monoclinic PbBi4Si5O18 (space group No. 6) was studied in r2SCAN, where its cell volume per atom equals 14.5 Å³ per atom. triclinic Lu3TaV7SiO24 (space group No. 1) was studied in HSE06, where its calculated bandgap equals 2.57 eV. orthorhombic GdMgBO4 (space group No. 62) was studied in harmonic phonons (r2SCAN, with PBEsol's Born charges), where its lowest zone-centre optical mode frequency calculated with r2SCAN (negative if imaginary) equals 94 cm-1, its frequency of the top phonon branch at Γ at the r2SCAN level, ignoring LO-TO splitting equals 1006 cm-1, its min. cell-doubling phonon freq. (r2SCAN, imaginary as negative) equals 51 cm-1, its r2SCAN most negative phonon frequency (0 if no imaginary modes) equals 0 cm-1, its maximum phonon energy ħω_max (r²SCAN) equals 1104 cm-1 and its average phonon frequency ⟨ω⟩ calculated with r2SCAN equals 458 cm-1. monoclinic NaZr8Al2Sn4N4 (space group No. 6) was studied in r2SCAN, where its cell volume per atom equals 19.6 Å³ per atom. orthorhombic AgInGeS4 (space group No. 33) was studied in r2SCAN, where its cell volume per atom equals 24.1 Å³ per atom. hexagonal Pt2ZrIn (space group No. 194) (temperature: 1600) was studied in PET-MAD, by classical dynamics at 300 K, where its linear CTE at room temperature (MD, universal potential) equals 11.4 ×10⁻⁶ K⁻¹. Within r2SCAN, a trigonal Hf7Ta5N18(10-14) slab (space group No. 143) is found to have a surface formation energy of 1.70 J/m2. An interstitial H atom in monoclinic Lu2MgSiO6 (space group No. 14) was studied in r2SCAN, where its binding energy Eb of one inserted H atom equals -3.39 eV, its relaxation volume of one H interstitial equals 3.2 Å^3 and its net spin moment change of the simulation cell after inserting one hydrogen atom equals 1 μB. Within r2SCAN, LaSc3Se6 (space group P21/m) is found to have a heat of formation of -2.04 eV atom⁻¹. a tetragonal MgGa2SiAs4(103) slab (space group No. 121) was studied in r2SCAN, where its surface formation energy equals 0.80 J/m2. The (100) surface of Re2Se3S (space group P-1) was studied in r2SCAN, where its surface formation energy equals 0.04 J/m2. a hexagonal TaMoS3(0001) slab (space group No. 182) (slab: large) was studied in the study of adsorption in BEEF-vdW (on RPBE's structures), where its standard deviation of the hydrogen adsorption energy over the BEEF-vdW ensemble equals 0.13 eV, its standard deviation of the nitrogen adsorption energy over the BEEF-vdW ensemble equals 0.17 eV and its BEEF-vdW ensemble uncertainty in the adsorption energy difference between H and N equals 0.08 eV. trigonal Ga2Al2Si11C11O6 (space group No. 156) was studied in HSE06, where its calculated bandgap equals 2.42 eV. Within r2SCAN, monoclinic Ag14RhI3F12 (space group No. 12) is found to have a heat of formation of -0.95 eV atom⁻¹. Within HSE06+D3, Sb2Se3 (space group P21/c) is found to have a calculated bandgap of 1.10 eV. When Sb2Se3 (Pnma) is measured, the band gap is 1.2 eV (300 K). a cubic Ni17B8(111) slab (space group No. 225) (non-spin-polarized) was studied in r2SCAN, where its surface formation energy equals 1.94 J/m2. In7Al8IrO24 (space group P-3m1) was studied in r2SCANh, where its calculated Eg^SOC equals 2.10 eV, its density equals 6.21 g/cm³ and its energy relative to the most stable decomposition products equals 45 meV per atom. rhombohedral LaOCl (lanthanum oxide chloride) (space group No. 166) was studied in r2SCAN, where its bulk modulus K equals 23 GPa. monoclinic OsIrSiP7 (space group No. 7) was studied in r2SCANh, where its total magnetic moment per atom equals 0.00 Bohr magnetons per atom. tetragonal RhTaO4 (space group No. 113) was studied in r2SCAN, where its density equals 8.59 g/cm³ and its cohesive energy of the solid equals 6.30 eV atom⁻¹. The (10-1) surface of VO[BO2F(OH)] (space group P-1) was studied in r2SCAN+U+rVV10, where its surface formation energy equals 0.20 J/m2. Interstitial H in HgCd4Te5 (space group R3m) was studied in a hydrogen-like model (on r2SCAN+rVV10's band mass) (remark: a hydrogen-like estimate), where its depth of the defect's deepest level from the nearer band edge equals 0.01 eV and its position of the defect's donor level below E_CBM equals 0.01 eV. Al2Te3 (space group Cmc21) was studied in a search for surface states (r2SCAN), where its surface band gap (semilocal DFT) equals 1.40 eV. a hexagonal Ba3Sr3Bi2N2(11-20) slab (space group No. 194) was studied in r2SCAN+rVV10, where its surface formation energy equals 0.72 J/m2. Within r2SCAN, tetragonal La6Cu5Sb8 (space group No. 82) is found to have a bulk modulus K of 70 GPa. Na2Zr7N10 (space group C2/m) was studied in r2SCAN, where its total magnetic moment per atom equals 0.00 Bohr magnetons per atom. Within r2SCAN+rVV10, orthorhombic Pd5InAl2 (space group No. 55) is found to have a rigidity modulus of 51 GPa and a Young's modulus E of 138 GPa. Interstitial H in InAlO3 (space group Pnma) was studied in the study of a defect in DD-RSH-CAM (on r2SCAN+rVV10's structures), where its interstitial H donor level below the CBM (DD-RSH-CAM) equals 0.20 eV, its defect acceptor level above the VBM (DD-RSH-CAM) equals 5.86 eV and its DD-RSH-CAM depth of the defect's deepest level from the nearer band edge equals 0.20 eV. Within r2SCAN+rVV10, Ba2CaAs2 (space group P21/c) is found to have a calculated bandgap of 1.74 eV. Within r2SCANh, tetragonal Ba23PdMo8O48 (space group No. 83) is found to have a heat of formation of -2.72 eV atom⁻¹. an orthorhombic Sr2BeTiO5(051) slab (space group No. 74) was studied in r2SCAN, where its surface formation energy equals 1.00 J/m2. Within HSE06, hexagonal BeSe (beryllium selenide) (space group No. 186) is found to have a calculated bandgap of 3.89 eV. In experiments on BeSe (F-43m), the band gap is 4.0 eV.